* VMo₄Sn (Cmmm, orthorhombic): AM05 (remark: doubtful: it includes the strain energy of another functional's geometry) excess enthalpy over a mechanical mixture of Cmmm Mo₅Sn and Cmmm V₅Sn -27.97 meV atom⁻¹